DFT results

1. Cs2H2SiP4O14 in P-1, (100) surface, ending in HO2 over O, CsO3, Cs, 2 P, P, P and 4 O, from the bulk band edges: DFT-r2SCAN EA 1.28 eV
2. nickelblödite (Na2Ni(SO4)2·4H2O), (0 0 1) face, top layer O, then H, from the bulk band edges: DFT-HSE06 EA 1.94 eV
3. monoclinic Zn2HfO4 (zinc hafnium oxide) in No. 12, (2 0 1) face, top layer O, then Zn, from the bulk band edges: DFT-r2SCAN EA 3.23 eV
4. monoclinic CsSbSe2 in No. 14, (1 0 0) face, top layer Sb, then Se, from the bulk band edges: DFT-HSE06 EA 2.98 eV
5. Sr4PdO6 in R-3c, (10-11) surface, ending in O over 2 Sr, from the bulk band edges: DFT-HSE06 EA 0.87 eV
6. L-SbOF, (1 0 2) face, top layer Sb, then F, O (out of OF), half a layer of Sb and OF, from the bulk band edges: DFT-HSE06 EA 1.48 eV
7. GeSb2Se4 in R-3m, (10-110) surface, ending in Se over Sb, from the bulk band edges: r2SCAN+rVV10 EA 4.25 eV
8. enargite-type Cu3PSe4, (1 1 0) face, top layer CuSe, then CuSe and Cu, from the bulk band edges: DFT-HSE06 EA 4.07 eV
9. rhombohedral KGdS2 (potassium gadolinium sulfide) in No. 166, (0001) face, top layer half a layer of K, then S, from the bulk band edges: DFT-HSE06 EA -0.70 eV
10. orthorhombic ordered Ga0.5Al0.5N in No. 26, (1 1 0) face, top layer GaAlN2, then GaAlN2, from the bulk band edges: DFT-HSE06 EA 2.22 eV
11. monoclinic SrInF5 (strontium indium fluoride) in No. 15, (1 1 -2) face, top layer F, then F and F, from the bulk band edges: DFT-r2SCAN EA 3.35 eV
12. tetragonal SmMg2H7 (samarium magnesium hydride) in No. 92, (1 0 0) face, top layer H (out of MgH2), then MgH (out of MgH2), 2 H, H, H, Sm2Mg2H2, H, H, 2 H, MgH2, MgH2 and 2 H, from the bulk band edges: DFT-r2SCAN (remark: 4f levels left out) EA 2.62 eV